crystal  space group  case  theory  result  expt.
KPtF3  Pm-3m  -  DFT-r2SCAN  net magnetic moment 0.0 μB/atom  -
Mn3Se2S  Cmcm  -  DFT-r2SCAN  calculated band gap 1.1 eV  -
AgAuF9  Cm  -  DFT-PBE  formation energy -0.8 eV/atom  -
Ca3AlP3  Pnma  -  r²SCAN+rVV10  formation energy -1.3 eV/atom  -
CuFeS2  P4_12_12  -  DFT-r2SCAN  net magnetic moment 0.0 μB/atom  -
NaLiGa2Te4  I-4  -  HSEsol  calculated band gap 2.5 eV  -
BaPd3Pb2  P6/mmm  -  DFT-r2SCAN  net magnetic moment 0.0 μB/atom  -
Ag2O  Fd-3m  -  DFT-PBE  largest atomic moment 0.31 μB; magnetisation 0.12 T; size of the spin polarisation at Fermi level 74 %; lead of parallel spins over the best other order 17 meV per magnetic atom  -
CoWN2  P63mc  -  DFT-r2SCAN  formation energy -0.2 eV/atom  -
Pb(OH)2  Cmc21  -  r²SCAN+rVV10  formation energy -1.1 eV/atom  Pb(OH)2 (orthorhombic): formation enthalpy -514.6 kJ/mol (298 K)
K2HgTe2  Ibam  -  r²SCAN+rVV10  net magnetic moment 0.0 μB/atom  -
KNiAsO4  R-3  -  r²SCAN+U  calculated least direct gap 3.77 eV  -
K2CuP  Cmcm  -  DFT-PBE  net magnetic moment 0.0 μB/atom  -
Hg3Ga6S11  P1  -  DFT-PBEsol  net magnetic moment 0.0 μB/atom  -
NaMgSCl7  R3  -  DFT-r2SCAN  formation energy -1.1 eV/atom  -
CaUO4  R-3m  -  r²SCAN+rVV10  net magnetic moment 0.0 μB/atom  -
CrS  R-3  -  r²SCAN+rVV10  net magnetic moment 0.0 μB/atom  -
La2Ir9Pb3B4  P6/mmm  -  DFT-r2SCAN  calculated band gap 0.0 eV  -
Rb2MnSb4O12  C2/m  -  DFT-r2SCAN  formation energy -1.7 eV/atom  -
Li2MgO2  P-3m1  -  DFT-r2SCAN  density 2.77 g/cm³; energy above competing phases 29 meV/atom; cohesive energy 4.46 eV/atom  -
Rb2BaMgBr6  Fm-3m  -  DFT-HSE06  calculated least direct gap 5.04 eV  -
AgBiSe2  Fd-3m  -  DFT-r2SCAN  formation energy -0.3 eV/atom  AgBiSe2 (P-3m1): formation enthalpy -94.1 kJ/mol, or -0.244 eV/atom (298 K, EMF)
KNa2Zn3Sb3  P-6m2  -  DFT-r2SCAN  volume 28 Å³/atom  -
CsBiS2  P2_1/c  -  DFT-r2SCAN  net magnetic moment 0.0 μB/atom  -
FePd2O6  P2  -  r²SCAN+U  volume 11 Å³/atom  -
KBC7  R-3m  -  DFT-r2SCAN  density 1.87 g/cm³; cohesive energy 6.82 eV/atom  -
lacunar spinel GaMo4S8  F-43m  -  DFT-PBE  largest atomic moment 0.16 μB; magnetisation 0.05 T; size of the spin polarisation at Fermi level 78 %; lead of parallel spins over the best other order 6 meV per magnetic atom  -
BaLaScO4  I4mm  -  DFT-PBE  volume 16 Å³/atom  -
PaNiP  P6_3/mmc  wavelength: 633, thickness: 10  r²SCAN, for the best-conducting or the mean polarisation  energy of the lowest plasmon for the best-conducting or the mean polarisation 16.94 eV  -
KLaTc2O6  R-3  -  r²SCAN+rVV10  volume 12 Å³/atom  -
Sr2CoO4  Ama2  -  r²SCAN+U  calculated least direct gap 1.79 eV  -
BiSnI2  R-3m  -  r²SCAN+rVV10  calculated band gap 0.0 eV  -